Simulation summary

| Formula | Space group | System | Functional | Remark | Result |
|---|---|---|---|---|---|
| CuMoO4-III | P-1 | Se substituting for Cu, 1 in 4 | PBEsol+DMFT | not the ground state | max. long-lived d moment (PM state) 0.936 Bohr magnetons; largest instantaneous d-shell magnetic moment 1.662 Bohr magnetons |
| tetragonal Fe6GaSi | #123 | lithium-for-gallium substitution (Li_Ga), 1 in every 4 substituted | PBEsol+DMFT | - | max. long-lived d moment (PM state) 2.302 Bohr magnetons; largest instantaneous d-shell magnetic moment 2.589 Bohr magnetons |
| cubic IrCoGe2 | #225 | gallium-for-germanium substitution (Ga_Ge), 1 in every 16 substituted | PBEsol+DMFT | - | max. long-lived d moment (PM state) 0.868 Bohr magnetons; largest instantaneous d-shell magnetic moment 1.532 Bohr magnetons |
| tetragonal SrMn2C2 | #139 | (100) surface plane, film thickness 7.1 Å | PBEsol+DMFT | - | max. long-lived d moment (PM state) 2.283 Bohr magnetons; largest instantaneous d-shell magnetic moment 2.807 Bohr magnetons |
| cubic MgMoFe4 | #216 | - | PBEsol+DMFT | - | max. long-lived d moment (PM state) 1.081 Bohr magnetons; largest instantaneous d-shell magnetic moment 2.073 Bohr magnetons |
| tetragonal Nb4O5 | #137 | - | PBEsol+DMFT | - | max. long-lived d moment (PM state) 0.090 Bohr magnetons; largest instantaneous d-shell magnetic moment 1.577 Bohr magnetons |
| triclinic NiTeO4 | #2 | neutral tellurium-on-nickel antisite defect (Te_Ni), 36 atoms per supercell | PBEsol+DMFT | - | max. long-lived d moment (PM state) 1.854 Bohr magnetons; largest instantaneous d-shell magnetic moment 1.901 Bohr magnetons |
| Fe5PtPd3Ni | P4mm | (110) surface, 3.7 Å film | PBEsol+DMFT | - | max. long-lived d moment (PM state) 2.950 Bohr magnetons; largest instantaneous d-shell magnetic moment 3.047 Bohr magnetons |
| TiAl3-type VPd3 | - | silver-for-palladium substitution (Ag_Pd) (site 1 of 2), 1 in every 24 substituted | PBEsol+DMFT | - | max. long-lived d moment (PM state) 1.081 Bohr magnetons; largest instantaneous d-shell magnetic moment 2.204 Bohr magnetons |
| CrPt12Sn3 | P4/mmm | - | PBEsol+DMFT | - | max. long-lived d moment (PM state) 3.685 Bohr magnetons; largest instantaneous d-shell magnetic moment 3.884 Bohr magnetons |
| karrooite (MgTi2O5) | Cmcm | Cu substituting for Ti, 12.5% Cu | PBEsol+DMFT | - | max. long-lived d moment (PM state) 0.459 Bohr magnetons; largest instantaneous d-shell magnetic moment 0.996 Bohr magnetons |
| orthorhombic Hf3Ti2In | #65 | (010) surface plane, film thickness 6.6 Å | PBEsol+DMFT | - | max. long-lived d moment (PM state) 0.542 Bohr magnetons; largest instantaneous d-shell magnetic moment 1.746 Bohr magnetons; mass enhancement factor 1.218 |
| ZrTiPt2Si2 | Pmc21 | - | PBEsol+DMFT | - | max. long-lived d moment (PM state) 0.082 Bohr magnetons; largest instantaneous d-shell magnetic moment 1.624 Bohr magnetons; mass enhancement factor 1.090 |
| cubic V6GaPd | #200 | - | PBEsol+DMFT | - | max. long-lived d moment (PM state) 0.445 Bohr magnetons; largest instantaneous d-shell magnetic moment 1.948 Bohr magnetons; mass enhancement factor 1.444 |
| cubic MoMnIrSi | #216 | (110) surface plane, film thickness 8.4 Å | PBEsol+DMFT | - | max. long-lived d moment (PM state) 3.420 Bohr magnetons; largest instantaneous d-shell magnetic moment 3.615 Bohr magnetons |
| LaRuIrB2 | I-4m2 | - | PBEsol+DMFT | - | max. long-lived d moment (PM state) 0.034 Bohr magnetons; largest instantaneous d-shell magnetic moment 1.480 Bohr magnetons; mass enhancement factor 1.029 |
| trigonal Ta2TiC3 | #164 | - | PBEsol+DMFT | - | max. long-lived d moment (PM state) 0.059 Bohr magnetons; largest instantaneous d-shell magnetic moment 1.493 Bohr magnetons |
| cubic ZrPtNi4 | #216 | - | PBEsol+DMFT | - | max. long-lived d moment (PM state) 0.160 Bohr magnetons; largest instantaneous d-shell magnetic moment 1.026 Bohr magnetons; mass enhancement factor 1.576 |
| orthorhombic Pb2CuO2F2 | #69 | - | PBEsol+DMFT | - | max. long-lived d moment (PM state) 0.751 Bohr magnetons; largest instantaneous d-shell magnetic moment 0.909 Bohr magnetons |
| Mg2CrAl3S8 | R-3m | neutral Mg vacancy, 28-atom cell | PBEsol+DMFT | - | max. long-lived d moment (PM state) 3.194 Bohr magnetons; largest instantaneous d-shell magnetic moment 3.410 Bohr magnetons |
| rhombohedral RbCrSe2 | #166 | (11-20) surface plane, film thickness 3.8 Å | PBEsol+DMFT | - | max. long-lived d moment (PM state) 3.170 Bohr magnetons; largest instantaneous d-shell magnetic moment 3.426 Bohr magnetons |
| trigonal BaCo2F6 | #162 | iron-for-cobalt substitution (Fe_Co), 1 in every 6 substituted | PBEsol+DMFT | - | max. long-lived d moment (PM state) 3.912 Bohr magnetons; largest instantaneous d-shell magnetic moment 3.922 Bohr magnetons |
| CoAg | P3m1 | Pb substituting for Ag (site 1 of 2), 1 in 18 | PBEsol+DMFT | - | max. long-lived d moment (PM state) 1.757 Bohr magnetons; largest instantaneous d-shell magnetic moment 1.940 Bohr magnetons |
| rhombohedral V3Mn4Si | #166 | - | PBEsol+DMFT | - | max. long-lived d moment (PM state) 0.360 Bohr magnetons; largest instantaneous d-shell magnetic moment 1.931 Bohr magnetons |